- GeSb2Te4 (space group R-3m), (10-11) surface, 11.0 Å film: PBEsol WF 4.40 eV
- ordered Ge0.5Si0.5O2 (space group P21, monoclinic), neutral Va_{O} center (site 2 of 4), 24-atom cell: PBE computed largest Eg near the Fermi energy 3.917 eV, computed electronic gap between occupied and empty levels 3.917 eV
- As2Se3 (space group P21/c), sheet, 3 layers: HSE06@PBE ionisation energy 5.46 eV
- ordered In0.75Al0.25P (010) surface (space group Cm, monoclinic), 10.3 Å film: r2SCAN+rVV10 conduction band minimum below the vacuum level 4.19 eV
- 2H-SnS2 (space group P-3m1), sheet, 4 layers: PBE+D3(BJ) conduction band minimum below the vacuum level 5.23 eV; vs measured: SnS2 (P-3m1): electron affinity 4.16 eV (single crystal, 300 K, slight surface contamination, possible band bending, XPS and IPES)
- Si6C5Ge (space group Pmm2, orthorhombic): r2SCAN average DOS within approximately ±0.4 eV of the Fermi level 0.067 states/eV per atom
- rock-salt zirconium(III) nitride, neutral N_{i} center, 32-atom cell: PBEsol average DOS within approximately ±0.4 eV of the Fermi level 0.322 states/eV per atom
- MgCu2ZrC2 (space group P4/mmm), neutral Cu vacancy, 24-atom cell: PBE average outward relaxation of the first-neighbor shell around the defect 0.006 angstrom, max. displacement of host atoms 0.094 angstrom
- Ge2SbBiTe5 (space group P3m1, trigonal), As_{Te} center (next to 3 Bi), 20% As: rev-vdW-DF2 unit-cell edge length a 4.192 angstrom, c 17.11 angstrom, average of the 3 shortest interatomic distances from the doping site 2.835 angstrom, relative change in mean atomic volume -5.742 %
- intermetallic FePtNi2 (11-20) surface (space group P-6m2, hexagonal), 5.3 Å film: PBE net magnetic moment μ 1.15 Bohr magnetons per atom
- intermetallic RuCuAl2 (110) surface (space group Cmme, orthorhombic), 4.3 Å film: PBE computed E_gap 0.00 eV
- ordered Hf0.5Ti0.5O2 (space group C2/m, monoclinic), neutral H_{i} center, 36-atom cell, from the pure elements: PBEsol defect formation energy 0.72 eV